{"formula": "La2Pd6In", "sg": "P-3m1", "case": "(10-11) surface, 15.5 Å film", "xc": "HSE06", "work function [eV]": 2.76}
{"formula": "Ir (iridium)", "case": "(0001) film, thickness ~13 Å, Ru replacing the outermost Ir atoms", "xc": "PBEsol", "work function [eV]": 5.20}
{"formula": "AuSn4Sb (gold tin antimonide)", "sg": "C2/c", "case": "(001) surface plane, slab thickness = 8.8 Å", "xc": "HISS", "work function [eV]": 4.24}
{"formula": "Pu-Rh compound PuRh3", "sg": "Pm-3m", "case": "(111) surface plane, slab thickness = 6.8 Å", "xc": "SOGGA", "work function [eV]": 3.90}
{"formula": "Fe-Co compound Fe4Co3", "sg": "R-3m", "case": "(0001) surface plane, slab thickness = 11.3 Å", "xc": "v2-sregTM", "work function [eV]": 4.08}
{"formula": "Au4ZnGe (gold zinc germanide)", "sg": "Fddd", "case": "(010) surface plane, slab thickness = 8.9 Å", "xc": "PBEsol", "work function [eV]": 5.00}
{"formula": "Ca-Mg-Cu compound Ca2MgCu4", "sg": "I4/mcm", "case": "(101) surface plane, slab thickness = 15.0 Å", "xc": "WC", "work function [eV]": 2.97}
{"formula": "Zr2Ti2CrN5", "sg": "I4mm", "case": "(110) surface, 6.6 Å film", "xc": "HSE06", "remark": "not the ground state", "work function [eV]": 2.63}
{"formula": "Y4N3 (yttrium nitride)", "sg": "I4/mmm", "case": "(100) surface plane, slab thickness = 7.3 Å", "xc": "r2SCAN", "work function [eV]": 2.12}
{"formula": "CoCrAs2 (cobalt chromium arsenide)", "sg": "Pmn21", "case": "(100) surface plane, slab thickness = 6.9 Å", "xc": "r2SCAN", "work function [eV]": 4.77}
{"formula": "Sc-Mo-Al compound ScMo2Al4", "sg": "I4/mmm", "case": "(101) surface plane, slab thickness = 12.3 Å", "xc": "HSE06", "work function [eV]": 4.54}
{"formula": "PtSn4-type IrSn4", "case": "(010) surface plane, slab thickness = 11.5 Å", "xc": "vdW-DF-cx", "work function [eV]": 4.28}
{"formula": "Pd6Zn2B (palladium zinc boride)", "case": "(111) film, roughly 9 angstroms thick, using the ordered phase's crystallographic axes, outermost palladium atoms replaced by rhodium", "xc": "HSE12s", "work function [eV]": 4.71}
{"formula": "Ir-Co compound IrCo5", "sg": "Cm", "case": "(010) surface plane, slab thickness = 5.1 Å", "xc": "HSE06", "work function [eV]": 4.48}
{"formula": "L21 MnCu2Al", "case": "(110) surface plane, slab thickness = 4.1 Å", "xc": "PBEsol", "work function [eV]": 4.60}
{"formula": "Zr-Ti-Cu compound ZrTiCu", "sg": "P4/nmm", "case": "(100) surface plane, slab thickness = 7.6 Å", "xc": "r2SCAN", "work function [eV]": 3.52}
{"formula": "W-Mo-Al compound WMoAl2", "sg": "P4mm", "case": "(110) surface plane, slab thickness = 4.6 Å", "xc": "LDA", "work function [eV]": 4.69}
{"formula": "Rh3Ni4", "case": "(001) film, about 12 Å thick ({100} on the underlying cubic axes), with Co for the outermost Rh", "xc": "HSE06", "work function [eV]": 3.93}
{"formula": "MoRhPt", "sg": "I4mm", "case": "(110) surface, 5.8 Å film", "xc": "r2SCAN+SOC", "work function [eV]": 4.93}
{"formula": "MnCo5Ga4", "sg": "P4/mmm", "case": "(110) surface, 6.0 Å film", "xc": "r2SCAN", "remark": "doubtful: the cell isn't fully relaxed", "work function [eV]": 4.82}
{"formula": "Cu2O (dicopper oxide)", "sg": "P43212", "case": "(101) surface plane, slab thickness = 3.5 Å", "xc": "r2SCAN+D3(BJ)-ATM", "work function [eV]": 4.92, "experiment": "Cu2O (cuprite, Pn-3m): work function 5 eV (approximate)"}
{"formula": "La5FeAg2", "sg": "Pbam", "case": "(010) surface, 12.2 Å film", "xc": "HISS", "work function [eV]": 3.08}
{"formula": "Ta-Nb-Pd compound TaNbPd", "sg": "P4/nmm", "case": "(100) surface plane, slab thickness = 4.9 Å", "xc": "HSEsol+SOC", "work function [eV]": 3.96}
{"formula": "W-Ir-Co compound WIr3Co2", "sg": "C2/m", "case": "(110) surface plane, slab thickness = 5.1 Å", "xc": "HSE06", "work function [eV]": 4.65}